Formula & System & Method & Remark & Harmonic wavenumber [1/cm] & Harmonic vibrational frequency upon H-to-D isotopic substitution [1/cm] \\
\hline
α-cristobalite SiO2(101) with 4.9 single silanols per nm² & band of the Si-O stretch of OH bonded to In and Si (one mode per cell) at the reacting site after the step O-SiMe3* + InMe3 → O-InMe2* + SiMe4 (earlier: SiMe3(NMe2) binds at O-H and loses NMe2 as HNMe2), 1.6 nm² cell & r2SCAN+rVV10 & such values missed their lab check in r2SCAN+rVV10; the product may have lower forms & 859 & 859 \\